First-principles data

formula	symmetry	system	theory	remark	result
SnS2	P2_1/c	-	a photodiode's simulation (drift-diffusion, with HSE06's gap and AMSET on r2SCAN's bands)	-	photodetector bandwidth 5.77 GHz; bandwidth × quantum efficiency 5.77 GHz; saturation photocurrent density 384.6 A/cm²; quantum efficiency at a wavelength of 213 nm 100 %
ScSbTe3	R3m	-	a photodiode's simulation (drift-diffusion, with HSE06's gap and carriers and r2SCAN+rVV10's spectrum)	-	photodetector bandwidth 5.71 GHz; bandwidth × quantum efficiency 5.71 GHz; saturation photocurrent density 964.8 A/cm²; quantum efficiency at a wavelength of 850 nm 100 %
Ag5SbS4	Cc	wavelength: 355, thickness: 2000, diameter: 50, bias: 3, gap: HSE06, bands: semilocal	a photodiode's simulation (drift-diffusion, with HSE06's gap and AMSET on r2SCAN's bands)	-	photodetector bandwidth 1.32 GHz; quantum efficiency at a wavelength of 355 nm 100 %; bandwidth × quantum efficiency 1.32 GHz; saturation photocurrent density 91.6 A/cm²
Ba3Si4P6	P21/m	-	a photodiode's simulation (drift-diffusion, with HSE06's gap and carriers and r2SCAN+rVV10's spectrum)	-	photodetector bandwidth 7.19 GHz; bandwidth × quantum efficiency 0.11 GHz; saturation photocurrent density 5271.2 A/cm²
ordered Mg0.8Zn0.2O	C2/m	-	a photodiode's simulation (drift-diffusion, with HSE06's gap and AMSET on r2SCAN's bands)	for evenly absorbed light, since the calculation absorbs none	photodetector bandwidth 21.92 GHz; saturation photocurrent density 11293.2 A/cm²
TeS2	R-3m	-	a photodiode's simulation (drift-diffusion, with HSE06's gap and AMSET on r2SCAN's bands)	-	photodetector bandwidth 8.65 GHz; bandwidth × quantum efficiency 8.65 GHz; saturation photocurrent density 9526.4 A/cm²
InSiTe3	P-31m	-	a photodiode's simulation (drift-diffusion, with HSE06's gap and carriers and r2SCAN+rVV10's spectrum)	-	photodetector bandwidth 5.79 GHz; bandwidth × quantum efficiency 0.88 GHz; saturation photocurrent density 1195.1 A/cm²; quantum efficiency at a wavelength of 980 nm 15 %
PbBrCl	Pnma	-	a photodiode's simulation (drift-diffusion, with HSE06's gap and AMSET on r2SCAN's bands)	for evenly absorbed light, since the calculation absorbs none	photodetector bandwidth 0.14 GHz; saturation photocurrent density 140.1 A/cm²
orthorhombic perovskite SmScO3	-	-	a photodiode's simulation (drift-diffusion, with HSE06's gap and AMSET on r2SCAN's bands)	for evenly absorbed light, since the calculation absorbs none	photodetector bandwidth 1.79 GHz; saturation photocurrent density 1520.9 A/cm²
Ge3WO6	C2/c	-	a photodiode's simulation (drift-diffusion, with HSE06's gap and AMSET on r2SCAN's bands)	for evenly absorbed light, since the calculation absorbs none	photodetector bandwidth 4.43 GHz; saturation photocurrent density 2674.6 A/cm²
Ba3Al2P4	C2/c	wavelength: 355, thickness: 2000, diameter: 50, bias: 3, gap: HSE06, bands: semilocal	a photodiode's simulation (drift-diffusion, with HSE06's gap and AMSET on r2SCAN's bands)	-	photodetector bandwidth 1.33 GHz; quantum efficiency at a wavelength of 355 nm 100 %; bandwidth × quantum efficiency 1.33 GHz; saturation photocurrent density 96.3 A/cm²
NaSi2N3	Cmc21	-	a photodiode's simulation (drift-diffusion, with HSE06's gap and carriers and r2SCAN's spectrum)	for evenly absorbed light, since the calculation absorbs none	photodetector bandwidth 23.62 GHz; saturation photocurrent density 13874.0 A/cm²
tetragonal chalcocite (Cu2S)	-	wavelength: 530, thickness: 500, diameter: 5, bias: 0, gap: HSE06, bands: semilocal, hole mobility: 2.7	a photodiode's simulation (drift-diffusion from r2SCAN and HSE06, with an input set by hand)	with an input set by hand	photodetector bandwidth 31.07 GHz; quantum efficiency at a wavelength of 530 nm 98 %; bandwidth × quantum efficiency 30.42 GHz; saturation photocurrent density 621.7 A/cm²
RhSbS	P213	-	a photodiode's simulation (drift-diffusion, with HSE06's gap and AMSET on r2SCAN's bands)	-	photodetector bandwidth 6.67 GHz; bandwidth × quantum efficiency 6.67 GHz; saturation photocurrent density 553.7 A/cm²; quantum efficiency at a wavelength of 355 nm 100 %
ZrSeS	P21/m	wavelength: 780, thickness: 2000, diameter: 20, bias: 3, gap: HSE06, bands: semilocal	a photodiode's simulation (drift-diffusion, with HSE06's gap and AMSET on r2SCAN's bands)	-	photodetector bandwidth 1.27 GHz; quantum efficiency at a wavelength of 780 nm 14 %; bandwidth × quantum efficiency 0.18 GHz; saturation photocurrent density 609.6 A/cm²
Bi2O3	P-421c	-	a photodiode's simulation (drift-diffusion, with HSE06's gap and AMSET on r2SCAN's bands)	-	photodetector bandwidth 2.47 GHz; bandwidth × quantum efficiency 2.47 GHz; saturation photocurrent density 534.6 A/cm²; quantum efficiency at a wavelength of 355 nm 100 %